Compound  Space group  Case  Method  Remark  Result  experiment
LiZr2NiIn  #65  (001) in-plane biaxial strain of -1%  DFT (LDA)  -  volume per atom 17.2 Å³/atom  -
monteponite (CdO)  -  -  DFT (LDA)  -  DOS near E_F (about ±0.2 eV) 0.190 states/eV per atom; mean Fermi speed 2.497 10⁵ m/s  -
NbSiC2  #156  (0001) in-plane biaxial strain of +1%  DFT-PBE  -  relative change in the (0001) interplanar spacing -0.569 %  -
Zr2SeTe3  P3m1  P3m1 order with 20% unlike pairs  PBE+D3(BJ)  -  volume per atom 28.0 Å³/atom  -
BaSrHgAs2  #156  +1.5% [1-100] uniaxial strain  PET-MAD-S 1.6 (machine-learned potential)  -  energy difference ΔE with respect to the unstrained lattice 0.998 meV atom⁻¹; applied uniaxial stress (σ > 0 for tension) 0.682 GPa  -
ordered Sn0.25Si0.75  #42  shear strain of +3.6% between the [100] and [001] directions  GFN1-xTB (tight binding)  without LO-TO splitting  highest optical phonon frequency at Γ 474 cm^-1  -
Cd4HfSnO8  #10  -  DFT-PBEsol  doubtful  directional harmonic mean hole mass ⟨1/m_h*⟩⁻¹ 1.424 m_0  -
Pb2BiTaO6  P4/mmm  -  DFT-PBEsol  -  ΔH_f -1.52 eV per atom  -
ordered Sn0.5Ge0.5  #51  -  PET-OMAD-S (machine-learned potential)  without LO-TO splitting  highest optical phonon frequency at Γ 233 cm^-1  -
TaNbC  #156  (10-10) in-plane biaxial strain of +1.5%  RPBE  doubtful: the k-mesh, or the interpolation on it, may be too coarse  DOS near E_F (about ±0.2 eV) 0.270 states/eV per atom  -
ordered Hf0.5Ti0.5O2  #125  -  DFT-HSE06  -  calculated band gap 4.66 eV  Hf0.5Ti0.5O2 (orthorhombic, Pbcn): optical gap 3.42 eV (nanostructure, nanocrystalline sputtered film, allowed indirect transition, optical transmission)
CaBe2As2  #164  -2% [0001] uniaxial strain  PET-OMAD-S+D3(BJ) (machine-learned potential)  -  volume per atom 16.4 Å³/atom  -